First-principles data

HfPd2Sr in P4/mmm / GGA-PBEsol / formation enthalpy: -0.61 eV/atom
Pb4Se3Te in C2/m / r2SCAN+rVV10+SOC / formation enthalpy: -0.52 eV/atom
Al2GeN4Zn in I-42m / WC (remark: doubtful: it includes the strain energy of another functional's geometry) / formation enthalpy: -0.87 eV/atom
Mg2OS in Pmmn / LDA / formation enthalpy: -2.26 eV/atom
HfW4S10 in C2/m / rMS-RPBEl (remark: doubtful: it includes the strain energy of another functional's geometry) / formation enthalpy: -0.64 eV/atom
LaNbO6Sr2 in C2/m / AM05 / formation enthalpy: -3.18 eV/atom
AgAuPd2Sc2 in Amm2 / PET-MAD-S 1.6 (machine-learned potential) / formation enthalpy: -0.75 eV/atom
ScZrGe2As2 in P4mm / MACE-MPA-0 (machine-learned potential) / formation enthalpy: -0.72 eV/atom